## hydrogenated amorphous silicon carbide (SiC:H) with 42% H (modelled as Si40C44H60), reaction Si-C + CH3OH → Si-OCH3 + H-C of one molecule with one Si-C bond, at one 1.89 Å bond picked as typical, with the attacked Si bonded to 4 C, and the leaving C to 2 H and 2 Si at angles of 105°, 107° and 115° to the bond
PBE0-D3(BJ) on r²SCAN+rVV10 geometries results
remark: the same calculation in r2SCAN+rVV10 missed its lab check on reaction energies; the glass is a bond-switching model; other bonds change too
reaction energy relative to the gas-phase molecule and the pristine glass (negative = exothermic): 1.48 eV

## H2O* + O* → 2 OH* on the Rh(100) surface
optB88-vdW//rev-vdW-DF2 results
remark: not checked against measurements
reaction energy with each species adsorbed separately: -0.37 eV

## Ge(001)-(2×1):H surface, apart from the reacting sites, reaction SnH3* + H* → SnH2* + H2(g) (elimination from an adsorbed fragment; the group's H leaves with the other site's H) at neighbouring atoms of two dimers in one row (Ge-SnH3 and Ge-H), 2.56 nm² cell
HSE06-D3(BJ)//r²SCAN+rVV10 with a CCSD(T) cluster correction results
remark: not checked against measurements
energy of reaction to the separated products: 0.54 eV
E_rxn, adsorbed final state, no desorption: 0.46 eV
desorption energy E_des (gaseous product): 0.08 eV

## the reaction ZrCpCl3* → ZrCpCl2* + Cl* on Al-terminated D023-ZrAl3(110)
optB88-vdW//rev-vdW-DF2 results
remark: this method puts whole depositions too far uphill
reaction energy with each species adsorbed separately: -0.47 eV

## the reaction Ir(CH2CHCHCH)* → Ir* + CH2CHCHCH* on Ir(100)
RPBE//rev-vdW-DF2 results
remark: this method puts whole depositions too far uphill
reaction energy with each species adsorbed separately: -0.10 eV

## surface reaction cyclo[CH2CH2CH2CH2CH](ads) → cyclo[CH2CH2CH2CHCH](ads) + H(ads) on RuAl(110) with mixed Al/Ru termination
r²SCAN+rVV10//rev-vdW-DF2 results
remark: not checked against measurements; the slab's lower magnetic state isn't used
reaction energy with each species adsorbed separately: -0.46 eV

## SiH4* → SiH3* + H* on Si-terminated PtSi(011) (b < a < c) with 17.7 Pt nm⁻² preadsorbed, 1.58 nm² cell
r²SCAN+rVV10//rev-vdW-DF2 results
remark: not checked against measurements; an adsorbed state may be short-lived; it may split as it lands; a bond is so stretched that an adsorbate may be little more than its pieces
reaction energy with each species adsorbed separately: -2.02 eV

## amorphous La2Si2O7, reaction La-O + CH3OH → La-OCH3 + H-O of one molecule with one La-O bond, at one 2.64 Å bond picked as typical, with the attacked La bonded to 8 O, and the leaving O to 1 Si and 3 La at angles of 94°, 98° and 113° to the bond
PBE0-D3(BJ) on r²SCAN+rVV10 geometries results
remark: the same calculation in r2SCAN+rVV10 missed its lab check on reaction energies; a learned potential made the glass; other bonds change too; the search is unsure in glasses with a metal
reaction energy relative to the gas-phase molecule and the pristine glass (negative = exothermic): 1.35 eV